{"compound": "(10-10)-oriented ZrTi2N3 surface", "space_group": "No. 164", "system": "5.4 Å film", "method": "PBE", "density of states N(E) averaged over approximately EF ± 0.2 eV [states/eV per atom]": 0.556}